Calculated properties

[SevenNet-0 (machine-learned potential)] CuIrCoSn (space group #216): energy of formation = 0.02 eV per atom
[DFT (PBEsol)] MgSc2Ru (space group #123): energy of formation = -0.38 eV per atom
[hybrid DFT (HSE06)] Zn2PbS3 (space group P-3m1) (remark: doubtful: it includes the strain energy of another functional's geometry): energy of formation = -0.54 eV per atom
[hybrid DFT (HSE06)] Au2CdSiS2Se2 (space group #42): energy of formation = -0.34 eV per atom
[DFT (r2SCAN)] Cu2FeAlO4 (space group #164): energy of formation = -1.75 eV per atom
[DFT (LDA)] UAgSi (space group #194) (remark: doubtful: it includes the strain energy of another functional's geometry): energy of formation = 0.04 eV per atom
[hybrid DFT (HSE06)] CoNiIn6 (space group #123) (remark: doubtful: it includes the strain energy of another functional's geometry): energy of formation = 0.03 eV per atom
[DFT (PBEsol)] Co4IrNiAl2 (space group #65): energy of formation = -0.26 eV per atom
[DFT (PBEsol)] MnOsSi2 (space group #4): energy of formation = -0.49 eV per atom
[DFT (r2SCAN)] MgBeZn4S6 (space group #8): energy of formation = -1.11 eV per atom
[PBE+U] In2NiFeF7 (space group #44): energy of formation = -2.31 eV per atom
[DFT (r2SCAN)] La2Ru3CoZn4 (space group #115): energy of formation = -0.04 eV per atom
[hybrid DFT (HSE06)] Au6CuAl2 (space group #12) (remark: doubtful: it includes the strain energy of another functional's geometry): energy of formation = -0.21 eV per atom
[hybrid DFT (HSE06)] Y3Ni4Ge4 (space group #71): energy of formation = -0.79 eV per atom
[hybrid DFT (HSE06)] Ti6Ga2O (space group Fm-3m): energy of formation = -0.92 eV per atom
[DFT (PBEsol)] Fe6AlGe (space group #187), spins ferromagnetic: energy of formation = -0.15 eV per atom
[DFT (LDA)] Na4In4As3P (space group P1) (remark: doubtful: it includes the strain energy of another functional's geometry): energy of formation = -0.33 eV per atom
[PET-OMAD-S (machine-learned potential)] NbW5 (space group C2/m): energy of formation = -0.03 eV per atom
[TM] Zr3PtPdNiAl3 (space group #190) (remark: doubtful: it includes the strain energy of another functional's geometry): energy of formation = -0.79 eV per atom
[DFT (LDA)] ScCd2TaO6 (space group #123) (remark: doubtful: it includes the strain energy of another functional's geometry): energy of formation = -2.47 eV per atom
[hybrid DFT (HSE06)] As2Te3 (arsenic telluride) (space group #167) (remark: doubtful: it includes the strain energy of another functional's geometry): energy of formation = 0.16 eV per atom [experiment: As2Te3 (C2/m): formation enthalpy -38 kJ/mol]
[PET-OMat-S (machine-learned potential)] ZrTi3Pd4In2Sb2 (space group #5): energy of formation = -0.56 eV per atom
[PBEsol+D3(BJ)] LiGaS2 (lithium thiogallate) (space group #122) (remark: doubtful: it includes the strain energy of another functional's geometry): energy of formation = -1.13 eV per atom
[TM] CaMgO4 (space group #148), P-1 order with 50% unlike pairs (remark: doubtful: it includes the strain energy of another functional's geometry): energy of formation = -1.89 eV per atom